Task: estimate the r2SCAN with semicore states result for an O atom (bonded to 1 In, 1 Ga and 1 Zn at 1.83 to 2.17 Å) (the lower in coupling of 2 such) in amorphous InGaZnO4 (defect-free, quenched sample 4) (remark: such values missed their lab check; a learned potential made the glass).
Answer: ¹⁷O quadrupole coupling C_Q (eQV_zz/h) 3.32 MHz